Simulation summary

formula, symmetry, case, method, remark, heat of solution from its element [eV]
FeWB, Pnma, dilute solid solution of sulfur, DFT (r2SCAN), it replaces B; with a chemical potential of -0.95 eV for the replaced atom, 1.01
NiB, Cmcm, dilute solid solution of silicon, DFT (r2SCAN), it replaces B; with a chemical potential of 0.0 eV for the replaced atom, 1.51